First-principles data

## Mg4ZnCdO6 [C2]
DD-PBE0 results
theoretical band-gap energy: 4.38 eV

## WMoIr2Ru4 [Amm2]
HSEsol results
theoretical band-gap energy: 0.00 eV

## Cu5Fe [Cmmm]
r2SCAN results
theoretical band-gap energy: 0.00 eV

## tetragonal LuCo<sub>2</sub>As<sub>2</sub> [I4/mmm, #139]
HSE03 results
theoretical band-gap energy: 0.00 eV

## tetragonal TiNbSb [P4/nmm, #129]
vdW-DF3-opt1 results
theoretical band-gap energy: 0.00 eV

## orthorhombic Ba<sub>2</sub>HfOS<sub>3</sub> [Immm, #71]
evGW0@r2SCAN results
theoretical band-gap energy: 3.21 eV

## triclinic C<sub>16</sub>H<sub>8</sub>F<sub>4</sub>I<sub>2</sub>N<sub>2</sub>O<sub>2</sub> [P-1, #2]
HSE03+SOC results
theoretical band-gap energy: 2.58 eV

## hexagonal ZnTe [P6<sub>4</sub>22, #181], -2.4% biaxial strain in the (11-20) plane
GW (G0W0@r2SCAN) results
theoretical band-gap energy: 1.36 eV
lab value: unstrained ZnTe (F-43m): band gap 2.3 eV (bulk)

## monoclinic HfTi<sub>2</sub>PdNi<sub>3</sub>P<sub>4</sub> [Pm, #6], +2% biaxial strain in the (001) plane
MGGAC results
theoretical band-gap energy: 0.00 eV

## orthorhombic Al<sub>2</sub>PSb [Fdd2, #43], I-4 order
HSE06 results
theoretical band-gap energy: 1.81 eV

## rhombohedral Ti<sub>2</sub>Te<sub>3</sub> [R-3, #148], +1.5% biaxial strain in the (10-10) plane
r2SCAN results
theoretical band-gap energy: 0.00 eV

## monoclinic HfGe<sub>2</sub>Si<sub>3</sub>N<sub>8</sub> [Cc, #9]
HSE06 results
theoretical band-gap energy: 4.53 eV

## trigonal WMoSeTe<sub>3</sub> [P3m1, #156]
HSE12s results
theoretical band-gap energy: 0.58 eV

## monoclinic Gd<sub>6</sub>GeTe<sub>3</sub>Se<sub>2</sub> [C2/m, #12]
HISS results
remark: not the ground state
theoretical band-gap energy: 0.00 eV

## rhombohedral Rb<sub>2</sub>FeSe<sub>2</sub>O<sub>6</sub> [R-3m, #166]
PBEsol+DMFT results
theoretical band-gap energy: 2.97 eV

## tetragonal In<sub>4</sub>GaP<sub>5</sub> [I-4, #82]
HSE06 results
theoretical band-gap energy: 1.61 eV
lab value: Ga0.2In0.8P (alloy, F-43m): band gap 1.54 eV (single crystal, 300 K, direct, absorption)